Computed values

## 2H-vanadium(IV) sulfide, sheet, layer count 4
LDA results
net magnetic moment: 0.00 μB per atom

## RuCoZnGe in F-43m
MACE-MPA-0 (machine-learned potential) results
remark: without LO-TO splitting
highest zone-center phonon frequency: 205 cm⁻¹

## half-Heusler TiCoAs in F-43m, neutral As vacancy, 24-atom cell, from the pure elements
PET-OMat-S (machine-learned potential) results
formation energy: 5.19 eV

## ScTaRu2 in Fm-3m
r²SCAN+SOC results
density of states at the Fermi level: 0.099 states/eV per atom

## Pb2HfTiO6 in I4/m
PBE results
density: 9.199 g/cm³
mean distance to the nearest neighbour: 2.137 Å
lattice constant a: 5.710 Å
lattice constant c: 8.159 Å
mean distance from Pb to its 12 nearest neighbours: 2.870 Å

## Mg$_2$CdAs$_2$ in P$\bar{4}$m2, No. 115
MACE-MPA-0 (machine-learned potential) results
bulk modulus: 53 GPa

## IrPtGeSi in P21/m
PBEsol results
formation energy: -0.63 eV per atom

## CdZn$_3$O$_4$ (010) surface in Cm, No. 8, 8.3 Å thick
PBEsol results
ionization potential: 5.93 eV

## CoNi$_2$Si$_6$ in P$\bar{3}$m1, No. 164
PBE results
lattice constant a: 3.828 Å
lattice constant c: 9.353 Å
density: 4.825 g/cm³
mean distance to the nearest neighbour: 2.320 Å
shortest distance between two atoms: 2.292 Å

## gallium mononitride, neutral point defect V$_{\mathrm{Ga}}$, supercell of 36 atoms, under gallium-rich conditions
PBEsol results
formation energy: 7.54 eV

## Cd4ZnHgTe6 in Pm
r2SCAN results
hole mass (harmonic mean over directions): 0.173 m_e
energy of mixing from Cd2HgTe3 and Cd2ZnTe3 in the Pm structure: 2.423 meV/atom

## zinc-blende indium mononitride (110) surface, 5.3 Å thick
r²SCAN+D3(BJ) results
remark: doubtful: it includes the strain energy of another functional's geometry
surface energy: 1.75 J/m²

## aluminium nitride, (110) film, around 11 angstroms thick, outermost aluminum swapped out for indium
HSE06@PBE results
calculated smallest direct gap: 1.396 eV

## GaAlNAs in P3m1, No. 156, neutral point defect V$_{\mathrm{N}}$ (next to 1 Al), supercell of 36 atoms
PBE results
mean outward shift of the defect site's first shell of neighbours: -0.651 Å
largest shift of a host atom: 0.651 Å

## CuBiSCl$_2$ in Cmcm, No. 63
PBE results
formation energy: -0.60 eV per atom

## 1T-titanium(IV) telluride, point defect Bi$_{\mathrm{Te}}$, 5.56% Bi-doped, under -1.6% (0001) epitaxial strain
rev-vdW-DF2 results
density of states within about 0.4 eV of the Fermi level: 0.560 states/eV per atom

## Pb$_4$S$_2$TeSe in Fmm2, No. 42
LDA results
remark: doubtful: it includes the strain energy of another functional's geometry
energy of mixing from Pb2STe and Pb2SSe in the Pmm2 structure: 8.426 meV/atom

## SrGa2 in P6/mmm, La substituting for Sr, 1 in 8
revPBE+D3(BJ) results
remark: doubtful: it includes the strain energy of another functional's geometry
substitution energy: -0.45 eV

## rock-salt lanthanum monotelluride (110) surface in Fm$\bar{3}$m, No. 225, 11.3 Å thick
rVV10 results
remark: doubtful
density of states within about 0.2 eV of the Fermi level: 0.957 states/eV per atom

## SiGe$_7$ in R3m, No. 160, neutral point defect V$_{\mathrm{Ge}}$ (site 3 of 3), biaxially strained by +1.6% in the (111) plane, supercell of 32 atoms, silicon-rich
SevenNet-l3i5 (machine-learned potential) results
formation energy: 1.87 eV

## Al$_2$Cu (0001) surface in P$\bar{3}$m1, No. 164, 18.7 Å thick
r2SCAN results
remark: doubtful: it includes the strain energy of another functional's geometry
surface energy: 1.31 J/m²

## C14 HfAl$_2$ in P6$_3$/mmc, No. 194
PBE results
remark: doubtful: the average over energy may be far from the value at the Fermi level itself, and can even change the other way
density of states within about 0.4 eV of the Fermi level: 0.362 states/eV per atom

## Ti$_3$Ta$_2$Ru$_5$ in P2/m, No. 10
MACE-MPA-0 (machine-learned potential) results
volume: 15.0 Å³ per atom

## AuCuSn$_2$ in P312, No. 149
PET-OMAD-S (machine-learned potential) results
bulk modulus: 85 GPa